DFT results

| Formula | Space group | Case | Method | Remark | Result |
|---|---|---|---|---|---|
| AuLi3 | Pm-3m | - | LDA | doubtful | average Fermi velocity 6.963 10⁵ m/s |
| SnInSb₂ | #65 | lattice parameters set to AuSnSb₂ values | PBEsol | doubtful | average Fermi velocity 9.254 10⁵ m/s |
| BiPtEr | #216 | -2% equibiaxial strain in (001) | PBEsol | - | average Fermi velocity 0.675 10⁵ m/s; spin polarisation of the electronic states near the Fermi level -90.82 %; maximum atom-resolved spin moment 2.636 μB; mean biaxial stress (tension positive) -3.138 GPa |
| ZnCaGe₂ | #166 | - | PBEsol | doubtful | average Fermi velocity 5.702 10⁵ m/s |
| Sc2RuNi | P4/mmm | - | r2SCAN+rVV10 | doubtful | average Fermi velocity 4.100 10⁵ m/s |
| In2PtAg | P4/mmm | - | LDA+SOC | doubtful | average Fermi velocity 7.884 10⁵ m/s |
| VAg | P4/nmm | - | TM | doubtful | average Fermi velocity 3.296 10⁵ m/s |
| BaSr2Cu | P4mm | - | PBEsol | doubtful | average Fermi velocity 2.757 10⁵ m/s |
| Nb2IrCu | P4/mmm | - | PBEsol | doubtful | average Fermi velocity 4.227 10⁵ m/s |
| MoPt2 | I4/mmm | on the lattice of TaPt2 | PBEsol | - | average Fermi velocity 2.196 10⁵ m/s; unscreened plasma energy averaged over polarisation directions 2.500 eV; ω_p (basal plane) 2.703 eV; bare c-axis plasma frequency ω_p,c 2.035 eV; direction-averaged resistivity scaling figure of merit (ρ_0λ) 27.86 10⁻¹⁶ Ω m²; ρ_0λ within the basal plane 25.25 10⁻¹⁶ Ω m² |
| AuZrGe₂ | #123 | - | r2SCAN | doubtful | average Fermi velocity 6.400 10⁵ m/s |
| SnCoLa₂ | #160 | - | LDA | - | average Fermi velocity 2.257 10⁵ m/s |
| PdNiAuIn | Pmmm | -1% biaxial strain in the (001) plane | HSE03 | doubtful | average Fermi velocity 6.300 10⁵ m/s |
| InAuNi₂ | #123 | lattice parameters set to Pd₂AuIn values | r2SCAN | doubtful | average Fermi velocity 2.690 10⁵ m/s |
| Ga₃Rh | #221 | - | r2SCAN | doubtful | average Fermi velocity 4.400 10⁵ m/s |
| FeMoCr₂ | #225 | - | r2SCAN-L | not the ground state; doubtful | average Fermi velocity 2.276 10⁵ m/s |